Calculated properties

SevenNet-0 (machine-learned potential) gives YAlTaNbO₈ (P2) a V/N of 11.9 A^3/atom.
rigid-ion Morse (force field) gives Ca3Zn2O5 (R-3m) a V/N of 11.7 A^3/atom.
MACE-MPA-0 (machine-learned potential) predicts that FeNiC₂O₆ (R-3) (remark: not the ground state) has a V/N of 9.7 A^3/atom.
DFT (PBEsol) predicts that ScLuAl2O6 (P-3m1) has a V/N of 10.8 A^3/atom.
SevenNet-l3i5 (machine-learned potential) predicts that La₃Si₂ (P4/mbm) (-1.6% biaxial strain in the (001) plane) has a V/N of 27.6 A^3/atom.
SevenNet-l3i5 (machine-learned potential) predicts that In₂ZrN₂S₂ (P-6m2) (at 4 GPa) has a V/N of 17.5 A^3/atom.
SevenNet-l3i5 (machine-learned potential) predicts that InGaN₂ (Cm) (-0.5% uniaxial strain along [001]) has a V/N of 13.8 A^3/atom.
r2SCAN meta-GGA predicts that Hf2ZrGe2O10 (R3m) has a V/N of 10.1 A^3/atom.
DFT (PBE) gives TaCu (P4/nmm) a V/N of 15.4 A^3/atom.
DFT (PBEsol) predicts that Cd₅HgSe₃Te₃ (Cm) (-0.5% uniaxial strain along [100]) has a V/N of 31.2 A^3/atom.
DFT (PBEsol) gives Mn₃Ir (P6₃/mmc) (+0.8% biaxial strain in the (11-20) plane) a V/N of 11.4 A^3/atom.
DFT-LDA gives CdHgSeTe (R3m) (at 3 GPa) a V/N of 29.1 A^3/atom.